Calculations on Sn3SSe3Te2 (space group #156) with HSE06+D3(BJ) yield a volume per atom of 25.8 Å3/atom.